Computed values

r2SCAN meta-GGA predicts that Pu6PaO12 (space group R-3) has a volume per atom of 15.4 Å³ per atom.

r²SCAN+rVV10 gives SnCu2TlBr8 (space group P-1) a [011] hole mass of 2.6 m_e and a mh* (⊥ bc plane) of 16 m_e.